Computed values

crystal, symmetry, case, functional, remark, E_vac − EF [eV]
(100) lanthanum ditelluride surface, Pma2, thickness t = 6.8 Å, vdW-DF, -, 3.95
SnCuO2, P4mm, "sheet, 4 layers", PBE+D3(BJ), doubtful, 5.05
β-brass (CuZn), Pm-3m, "(110) surface, 10.5 Å film", revPBE+D3(BJ), -, 4.49
(100) TiSi2-type titanium digermanide surface, -, thickness t = 3.7 Å, DFT-PBEsol, -, 4.07